DFT results

The (100) surface of TiCoNiSi6 (space group I4mm) (7.2 Å film) was studied in GGA-PBE, where its vacuum work function equals 4.69 eV. Within LDA+U, wurtzite ZnO (10-10) (space group P63mc) (film thickness 5.6 Å) (remark: doubtful: it includes the strain energy of another functional's geometry) is found to have a surface energy per unit area of 1.07 J/m2. intermetallic CuAuSn (001) (space group I4/mmm) (film thickness 13.0 Å) was studied in GGA-PBE, where its surface energy per unit area equals 0.61 J/m2. intermetallic CrAu3 (space group Pm-3m) was studied in SevenNet-0 (machine-learned potential), where its volume equals 17.4 A^3/atom.